DFT results

monoclinic HfO2 (space group P2_1/c), Sc substituting for Hf neighboring N substituting for O, charge +1, spin 1/2, on the O site with 3 Hf at a mean 2.08 Å, about C1 symmetry, nucleus: Hf with 7 O at 2.07 to 2.26 Å, 3.1 Å from the atom with the most spin by HSE06 hybrid DFT (remark: the isotropic part lacks core polarization) => isotropic ¹⁷⁷Hf hyperfine coupling a 18.3 MHz, axial ¹⁷⁷Hf hyperfine coupling b (A∥ = a + 2b) 1.52 MHz